alpha-WB (space group I4_1/amd), structure optimized with r2SCAN by r2SCAN+SOC → Sharvin conductance per unit area through the (001) plane 0.544 ×10¹⁵ S/m², Sharvin conductance per unit area through the (100) plane 0.752 ×10¹⁵ S/m², Sharvin conductance per unit area through the (110) plane 0.721 ×10¹⁵ S/m², Sharvin conductance per unit area through the (101) plane 0.749 ×10¹⁵ S/m², Sharvin conductance per unit area through the (111) plane 0.721 ×10¹⁵ S/m²
beta-SiC, Si interstitial, 3C polytype, charge +1, spin 1/2, about Cs symmetry, nucleus: Si with 4 C at 1.85 to 1.97 Å and 1 Si at 2.48 Å, 2.48 Å from the atom with the most spin, mean of 2 alike by PBEsol on HSE06 geometries (remark: this charge is never the stable one; the state is in doubt; the isotropic part lacks core polarization) → A_iso(²⁹Si) -25.6 MHz, anisotropic ²⁹Si hyperfine constant b (A∥ = a + 2b) -0.28 MHz
Ru(0001) (clean surface), inhibitor layer of FC6H4NH2 (bound by FC6H4NH2 → C6H5NF* + ½ H2), A = 1.57 nm² per cell by optB88-vdW//r2SCAN+rVV10 (remark: r2SCAN+rVV10 missed its lab check on layers' densities and losses) → saturation density of molecules, until sites are exhausted or further molecules bind over 2.0 eV more weakly than the first 3.2 molecules per nm²
a-InGaZnO (In:Ga:Zn = 2:1:1), In atom (bonded to 6 O at 2.11 to 2.39 Å), defect-free quenched configuration #4 by HSE06 on r2SCAN geometries (remark: such values missed their lab check, which had only other elements; a learned potential made the glass; the sign means little, as η is near 1) → ¹¹⁵In NMR quadrupolar coupling parameter C_Q -173 MHz